Computed values

formula  space group  system  functional  remark  result
La2PbZrO6  R3, #146  -  DFT-r2SCAN  doubtful  harmonic average of the effective mass of holes over crystal directions 2.959 m₀
Cs2AuAs  Cmcm, #63  -  DFT-PBEsol  -  V/N 35.2 Å³ per atom
Pd3Pb4  C2/m, #12  -  SevenNet-0 (machine-learned potential)  -  Voigt–Reuss–Hill shear modulus 13.57 GPa; Young's modulus (Voigt–Reuss–Hill average) 37.99 GPa; polycrystalline Poisson's ratio ν (Hill average) 0.400; speed of sound (longitudinal, polycrystalline) 2.672 km s⁻¹; speed of sound (shear waves, polycrystal) 1.093 km s⁻¹; elastic Debye temperature θ_D 127.7 K
Mo4AuGeC2  P-6m2, #187  -  PET-OMAD-S (machine-learned potential)  -  V/N 13.3 Å³ per atom
Y2AuAg3  P4mm, #99  -  DFT-PBEsol  -  bulk elastic modulus 94 GPa
Ca2IrNi3P4  P-4m2, #115  -  HISS+SOC  -  calculated energy band gap 0.00 eV
Y2CN2O2  P63/mmc  -  BEEF-vdW  -  calculated minimum direct band gap 4.126 eV
Co3AuN  P-4m2, #115  -  PBEsol+SOC  not the ground state; doubtful: the average over energy may be far from the value at the Fermi level itself, and can even change the other way  density of states within about 0.4 eV of the Fermi energy 1.555 states/eV per atom
Ti3CoPd2Ge3  Amm2, #38  biaxial ε_∥ = +1%, (001) plane  DFT (LDA)  -  density of states within about 0.2 eV of the Fermi energy 0.831 states/eV per atom
ordered Sr0.5Ca0.5CuAl3  Amm2, #38  -  r2SCAN+rVV10  -  density of states within about 0.2 eV of the Fermi energy 0.340 states/eV per atom
HfMnPtRh  F-43m, #216  -  DFT-PBEsol  without LO-TO splitting  ω_max(Γ) 193 cm^-1
MnIrCoAl  P4_2/mmc, #131  -  SevenNet-0 (machine-learned potential)  -  energy relative to the F-43m ordering 74.61 meV atom⁻¹